DFT results

Within hybrid DFT (HSE06), an O vacancy with added SH near the interface of amorphous HfO2 on amorphous In2O3 (0.6 Å into the amorphous In2O3 from interface 1) (remark: one site in one model; a lower state of another sort isn't counted; a lower structure may be missing; the passivant doesn't stay bonded at the defect; includes a wider rearrangement of the stack; its depth differs with its charge; not checked against measurements) is found to have a binding energy relative to an isolated SH radical (positive if bound) with the Fermi level at the valence band maximum of amorphous In₂O₃ of 7.98 eV and a BE vs. free SH radical (mid-gap EF in a-In₂O₃, positive = bound) of 3.91 eV.